First-principles data

1. 21R-SiC (R3m), -0.75% uniaxial strain along [0001]: GGA-PBEsol average lateral strain 0.074 %
2. MgGeFe<sub>4</sub>O<sub>8</sub> (F-43m), in the ferromagnetic phase: r2SCAN meta-GGA (remark: doubtful: it includes the strain energy of another functional's geometry) formation energy per atom -1.81 eV/atom
3. ordered AlP<sub>0.6</sub>Sb<sub>0.4</sub> (R3m): GGA-PBE formation energy per atom -0.37 eV/atom
4. K<sub>2</sub>FCl (P4/mmm): PET-MAD-S 1.6 (machine-learned potential) minimum optical phonon frequency ω<sub>min</sub> at the Γ point (imaginary modes negative) -67.84 cm⁻¹